DFT results

wurtzite Al0.75Sc0.25N with Ga on 8.33% of the cation sites, (0001) film at -1% biaxial strain, one quasi-random Al32Sc12Ga4N48 cell by LDA (remark: not checked against measurements) → lattice constant a 3.172 Å, lattice constant c 5.027 Å
nickel monoaluminide (NiAl) (Pm-3m), free-standing 1.15 nm diameter [110] nanowire, Al18Ni18 per period, 36 atoms in total by r2SCAN (remark: not checked against measurements; magnetic here, unlike the bulk, perhaps spuriously) → excess energy over the bulk crystal (0 K) 0.598 eV/atom, excess energy per nominal surface area (0 K) 2.36 J/m²